Computed values

With r²SCAN, we obtain for MnAl3Ge (Cm) an average volume per atom of 15.2 Å³ per atom. Calculations on YSc2Ge (I4/mcm) with r²SCAN yield an average volume per atom of 23.4 Å³ per atom.